crystal & space group & case & method & field gradient Vzz at V [10²¹ V/m²] & asymmetry η of the gradient at V & quadrupole coupling of ⁵¹V [MHz] & frequency of ⁵¹V's highest NQR line [MHz] \\
\hline
HfVRu2 & P4/mmm & element: V & GGA-PBE & -1.04 & 0.00 & 1.31 & 0.28 \\